{"compound": "Sc2CuRh3Si4", "space_group": "C222", "method": "DFT (r2SCAN)", "formation energy from the elements [eV per atom]": -0.94}
{"compound": "Ti3TaC2N2", "space_group": "P3m1", "method": "DFT (r2SCAN)", "electrical resistivity at 300 K [micro-ohm cm]": 29.7}
{"compound": "Zr2WAu", "space_group": "Fm-3m", "method": "PET-OMat-S (machine-learned potential)", "incompressibility [GPa]": 153}
{"compound": "Ag3Bi", "space_group": "Pmmn", "method": "rSCAN", "remark": "doubtful: it includes the strain energy of another functional's geometry", "formation energy from the elements [eV per atom]": 0.08}
{"compound": "Zn3TiRh4", "space_group": "P4/mmm", "method": "vdW-DF", "D(E) averaged from about 0.2 eV below to about 0.2 eV above EF [states/eV per atom]": 0.366}
{"compound": "PGaO2S", "space_group": "P4mm", "method": "HSE06+D3", "theoretical band gap Eg [eV]": 1.11}
{"compound": "Zn2Mn6CN", "space_group": "Fm-3m", "method": "PBEsol+DMFT", "long-time d-shell moment in the paramagnet (maximum over sites) [μ_B]": 3.023, "max. d-shell μ_inst [μ_B]": 3.305}
{"compound": "CuNiRh", "space_group": "P4mm", "method": "SevenNet-0 (machine-learned potential)", "G_Hill [GPa]": 51.42, "polycrystalline Young's modulus (Hill) [GPa]": 140.7, "elastic stiffness coefficient c11 [GPa]": 274.6, "elastic stiffness coefficient c12 [GPa]": 139.6, "elastic stiffness coefficient c13 [GPa]": 162.7, "elastic stiffness coefficient c33 [GPa]": 172.4}
{"compound": "L12 PtNi3", "space_group": "Pm-3m", "system": "-2% biaxial strain in the (110) plane", "method": "DFT-PBEsol", "net magnetic moment μ [μ_B/atom]": 0.58, "experiment": "unstrained PtNi3 (Cu3Au type (L1_2), ordered, Pm-3m): saturation moment per atom 0.38 μB (annealed, ordered; extrapolated to 0 K)"}
{"compound": "CaSiF6 (calcium hexafluorosilicate)", "space_group": "Fm-3m", "method": "DFT-PBEsol", "G_Hill [GPa]": 28.44, "polycrystalline Young's modulus (Hill) [GPa]": 75.00, "elastic stiffness coefficient c11 [GPa]": 176.8, "elastic stiffness coefficient c12 [GPa]": 14.84, "elastic stiffness coefficient c44 [GPa]": 11.54}
{"compound": "Ca2CdBr6", "space_group": "C2/m", "method": "r2SCAN+D3(BJ)", "theoretical band gap Eg [eV]": 3.75}
{"compound": "Ba2KO6I", "space_group": "Fm-3m", "method": "DFT (r2SCAN)", "cell volume per atom [Å³ per atom]": 16.1}